Calculated properties

At the DFT-r2SCAN level, TiPt12In3 [P4/mmm] shows a shear modulus of elasticity of 76.7 GPa, an E of 207 GPa, a lateral contraction ratio ν of 0.35, a ρ<sub>calc</sub> of 17.9 g/cm^3, an inverse volume compressibility of 227 GPa and a universal elastic anisotropy (A<sub>U</sub>) of 0.25.
At the DFT-r2SCAN level, Ta<sub>3</sub>AsP<sub>6</sub>O<sub>24</sub> [R3, #146] shows a C<sub>11</sub> of 105 GPa, a C<sub>12</sub> of 30.2 GPa, a C<sub>13</sub> of 38.6 GPa, a C<sub>33</sub> of 73.0 GPa, a C<sub>44</sub> of 47.8 GPa and a C<sub>14</sub> of -10.9 GPa.
According to DFT-r2SCAN, A-type Eu<sub>2</sub>O<sub>3</sub> [P-3m1, #164] has an effective density of states for holes at T = 300 K of 2.5e+20 cm^-3, an energy offset ΔE to the next same-spin valence band of 0.00 eV and an absolute energy difference between the majority- and minority-spin VBMs of 1.03 eV.
At the DFT-r2SCAN level, SrMg2MnH8 [P-3m1] shows a Néel temperature T<sub>N</sub> of 13 K, a mean-field critical temperature of 18 K, a θ<sub>CW</sub> of 4.8 K, a bandwidth of the spin-wave dispersion of 13 meV, a maximum magnon velocity v<sub>max</sub> of 3.5 km s⁻¹ and a slowest magnon speed of 2.1 km s⁻¹.
According to DFT-HSE06, BaAgCoF<sub>6</sub> [P1, #1] has a magnitude of the largest Co magnetic moment within atomic spheres of 3.17 μ_B and a magnitude of the largest F magnetic moment within atomic spheres of 0.14 μ_B.
At the r2SCAN+rVV10 level, C19H16N4O [Cc] shows a carbon 2p occupation number per atom of 2.7, an occupied C 2p band center relative to the valence band maximum of -5.11 eV, a hydrogen 1s occupation number per atom of 0.6, an occupied H 1s band center relative to the valence band maximum of -6.53 eV, an oxygen 2p occupation number per atom of 4.7 and an occupied O 2p band center relative to the valence band maximum of -4.13 eV.
According to r2SCAN+rVV10, InVSe<sub>2</sub> [Cm, #8] has an energy above hull (E<sub>hull</sub>) of 126 meV/atom, an E<sub>coh</sub> of 3.98 eV per atom and a ρ<sub>calc</sub> of 5.73 g/cm^3.
According to r2SCAN+rVV10, Y<sub>4</sub>BiTeSe<sub>2</sub> [P2/m, #10] has an occupied Te 5s band centre relative to E<sub>F</sub> of -12.67 eV, a tellurium 5p occupation number per atom of 4.6, an occupied Te 5p band centre relative to E<sub>F</sub> of -4.29 eV, a selenium 4p occupation number per atom of 4.6 and an occupied Se 4p band centre relative to E<sub>F</sub> of -5.29 eV.